Calculated properties

| Formula | System | Theory | Remark | Result |
|---|---|---|---|---|
| gaseous tetramethylethylenediamine (tmeda) | N atom (bonded to 3 C; one of 2 alike), free molecule | PBEsol ΔSCF on r2SCAN+rVV10 geometries | - | nitrogen 1s ionisation energy referred to the vacuum level and calibrated against one measured line 404.72 eV; N 1s CLS relative to N coordinated to 3 H in an isolated NH$_3$ molecule -0.80 eV |
| bare α-Al$_2$O$_3$ (0001) substrate | N atom (in C3H8N; bonded to 2 C, and to Al of the surface) of the adsorbed product of the step Hf(NEtMe)4 → Hf(NEtMe)3* + NEtMe*, 0.73 nm⁻² coverage | r2SCAN ΔSCF on r2SCAN+rVV10 geometries | its lab check passed, but had no case like this; the product may have lower forms | N 1s XPS peak position on a binding-energy scale zeroed at the adsorbate-free surface's vacuum level and calibrated with one measured line 401.41 eV |
| clean Co(0001) surface | N atom (in C6H18N3Si; bonded to 2 C and Si, and to Co of the surface; one of 2 alike) of reacted SiH(NMe2)3 (split into C6H18N3Si (on Co) and H (on Co)), 1.19 nm⁻² coverage | PBEsol ΔSCF on r2SCAN+rVV10 geometries | its lab check passed, but had no case like this; other products may be lower | N 1s core-electron binding energy (CEBE) from E$_F$ on a scale anchored to one measured line 398.89 eV |
| Ge(100)(2×1) with 0.5 ML OH and 0.5 ML H paired on each dimer, with OH confined to one side of the row | N atom (in C9H24HfN3; bonded to 2 C and Hf; one of 3 alike) of the adsorbed product of the step O-H* + Hf(NEtMe)4 → O-Hf(NEtMe)3* + HNEtMe, 0.78 nm⁻² coverage | HSE06 ΔSCF on r2SCAN+rVV10 geometries | its lab check passed, but had no case like this; the product may have lower forms | N 1s XPS peak position on a binding-energy scale zeroed at the adsorbate-free surface's vacuum level and calibrated with one measured line 402.31 eV |
| α-cristobalite SiO$_2$(101) slab with single (Q3) silanols at a coverage of 4.9 nm⁻² | N atom (in C8H26N4Zr; bonded to 2 C and Zr; one of 2 alike) of reacted Zr(NMe2)4 (turned into C8H26N4Zr (with H2 from the slab, on O)), 0.61 nm⁻² coverage | r2SCAN ΔSCF on r2SCAN+rVV10 geometries | its lab check passed, but had no case like this; other products may be lower | N 1s XPS peak position on a binding-energy scale zeroed at the adsorbate-free surface's vacuum level and calibrated with one measured line 403.41 eV |
| 0.25 ML O(fcc)/Ir(111)-(2×2) | N atom (in C10H28N5Ta; bonded to H, 2 C and Ta) of reacted Ta(NMe2)5 (split into C10H28N5Ta (on Ir and O) and 2 × H (on Ir)), 0.98 nm⁻² coverage | RPBE ΔSCF on r2SCAN+rVV10 geometries | its lab check passed, but had no case like this; other products may be lower | N 1s core-electron binding energy (CEBE) from E$_F$ on a scale anchored to one measured line 399.46 eV |
| bare AlN(10-10) | surface N atom (bonded to 2 Al, and to Mo of the adsorbate; 0.2 Å above the adsorbate-free surface's top heavy atom) beside reacted MoO2Cl2 (split into ClMoO2 (on Al and N) and Cl (on Al)), coverage 1.08 per nm² | PBEsol ΔSCF on r2SCAN+rVV10 geometries | its lab check passed, but had no case like this; other products may be lower | N 1s XPS peak position on a binding-energy scale zeroed at the adsorbate-free surface's vacuum level and calibrated with one measured line 401.66 eV; nitrogen 1s core-electron binding energy shift (ΔCEBE) from the same level in the substrate 0.30 eV |
| bare (0001) face of beta-Si$_3$N$_4$ | surface N atom (bonded to 2 Si, and to Hf of the adsorbate; 0.4 Å below the adsorbate-free surface's top heavy atom; one of 3 alike) beside the adsorbed product of the step HfCl4 → HfCl3* + Cl*, 0.67 nm⁻² coverage | HSE06 ΔSCF on r2SCAN+rVV10 geometries | its lab check passed, but had no case like this; the surface is metastable, as it has a lower form; the product may have lower forms | N 1s XPS peak position on a binding-energy scale zeroed at the adsorbate-free surface's vacuum level and calibrated with one measured line 402.81 eV; nitrogen 1s core-electron binding energy shift (ΔCEBE) from the same level in the substrate 0.15 eV |
| O-terminated TiN(111) (1 ML of O on the sites of the next N layer, with H on one third of the O atoms) | N atom (bonded to 2 H and 2 C) of intact adsorbed HNMe2, 1.08 nm⁻² coverage | r2SCAN ΔSCF on r2SCAN+rVV10 geometries | its lab check passed, but had no case like this; an idealized termination; at best metastable, as a reacted form is lower; the hole is probably overscreened in this small cell | N 1s core-electron binding energy (CEBE) from E$_F$ on a scale anchored to one measured line 401.77 eV; nitrogen 1s core-electron binding energy shift (ΔCEBE) from the same level in the substrate 4.55 eV; final-state (screening) contribution to the N 1s binding energy shift from the substrate line 2.47 eV |
| a-HfO$_2$ (6.7 OH/nm²) | N atom (bonded to H and 2 C, and to Hf of the surface) of intact adsorbed HNMe2, 0.84 nm⁻² coverage | HSE06 ΔSCF on r2SCAN+rVV10 geometries | its lab check passed, but had no case like this; one small patch, and a learned potential made the glass | N 1s XPS peak position on a binding-energy scale zeroed at the adsorbate-free surface's vacuum level and calibrated with one measured line 404.84 eV |
| bare, unpassivated amorphous InGaZnO$_4$ | N atom (bonded to 2 C and Zr) of intact adsorbed Zr(NMe2)4, 0.86 nm⁻² coverage | HSE06 ΔSCF on r2SCAN+rVV10 geometries | its lab check passed, but had no case like this; one small patch, and a learned potential made the glass; partly dissociated, with a bond stretched by over 18% | N 1s XPS peak position on a binding-energy scale zeroed at the adsorbate-free surface's vacuum level and calibrated with one measured line 403.73 eV |
| gaseous N,N'-dimethylacetamidine (HMe-amd) | N atom (bonded to 2 C), free molecule | HSE06 ΔSCF on r2SCAN+rVV10 geometries | - | nitrogen 1s ionisation energy referred to the vacuum level and calibrated against one measured line 403.14 eV; N 1s CLS relative to N coordinated to 3 H in an isolated NH$_3$ molecule -2.38 eV |
| bare Si(100), with buckled dimers (p(2×2)) | N atom (in C2H6N; bonded to 2 C, and to Si of the surface) of the adsorbed product of the step SiMe3(NMe2) → SiMe3* + NMe2*, coverage 0.85 per nm² | HSE06 ΔSCF on r2SCAN+rVV10 geometries | its lab check passed, but had no case like this; the product may have lower forms | N 1s XPS peak position on a binding-energy scale zeroed at the adsorbate-free surface's vacuum level and calibrated with one measured line 403.06 eV |
| bare Rh(111) | N atom (bonded to H and 2 C, and to Rh of the surface) of intact adsorbed HNMe2, coverage 1.01 per nm² | r2SCAN ΔSCF on r2SCAN+rVV10 geometries | its lab check passed, but had no case like this | N 1s core-electron binding energy (CEBE) from E$_F$ on a scale anchored to one measured line 399.92 eV |
| clean W(110) surface | N atom (in C4H12N2Sn; bonded to 2 C and Sn) of reacted Sn(NMe2)4 (split into C4H12N2Sn (on W) and 2 × C2H6N (on W)), 0.88 nm⁻² coverage | PBEsol ΔSCF on r2SCAN+rVV10 geometries | its lab check passed, but had no case like this; other products may be lower; the hole is probably overscreened in this small cell; a charge-transfer final state, so the main line may lie higher | N 1s core-electron binding energy (CEBE) from E$_F$ on a scale anchored to one measured line 398.05 eV |
| a-Al$_2$O$_3$/a-InGaZn$_4$O$_7$ stack | added N atom (bonded to 3 Al at 1.85 to 1.91 Å and 1 Zn at 2.04 Å; 2.4 Å into the amorphous Al2O3 from the interface) at an O vacancy with 2 N in place of 2 O beside it (charge 0; 1.3 Å into the amorphous Al2O3 from the interface) in a stack | r2SCAN ΔSCF on HSE06 geometries | atoms' shifts narrowly missed their lab check; one small model of the interface; includes a wider rearrangement of the stack; atoms move off their sites | N 1s binding energy relative to the valence band maximum of amorphous InGaZn$_4$O$_7$, calibrated to one measured peak 393.78 eV |